Calculated properties

GGA-PBEsol run on polar orthorhombic (Pca21) ZrO2, (101) film at 0% biaxial strain, uniform polarization reversal with oxygen crossing the cation planes, through Pbcm (remark: not checked against measurements) finished: ferroelectric switching barrier = 140.6 meV per formula unit, Psp (half the switching charge along c) = 66.2 μC cm⁻²
r²SCAN run on polar o-HfO2 with 6.25% of the cations replaced by Tm and 1.56% of the O sites left vacant as compensation, stress-free, one quasi-random Hf30Tm2O63 cell, uniform polarization reversal with the polar and spacer layers swapping roles (remark: not checked against measurements; another path to the same state is lower) finished: ferroelectric switching barrier = 71.3 meV per formula unit
LDA run on wurtzite AlN with 16.7% Mg and 16.7% Si on the cation sublattice, (0001) film at +3% biaxial strain, one quasi-random Al32Mg8Si8N48 cell, lowest unconstrained path found for polarization reversal in 48 formula units (remark: not checked against measurements) finished: ferroelectric switching barrier = 72.8 meV per formula unit
LDA run on Hf0.5Zr0.5O2 in the polar orthorhombic Pca2_1 structure with Al replacing 3.12% and Sc replacing 3.12% of the cations, charge-balanced by vacancies on 1.56% of the O sites, stress-free, one quasi-random Hf15Zr15AlScO63 cell, uniform polarization reversal with oxygen crossing the cation planes, through Pbcm (remark: not checked against measurements) finished: ferroelectric switching barrier = 133.6 meV per formula unit, reaction energy of polarization switching, E_final − E_initial, without dopant rearrangement = -0.1 meV per formula unit, Psp (half the switching charge along c) = 69.7 μC cm⁻²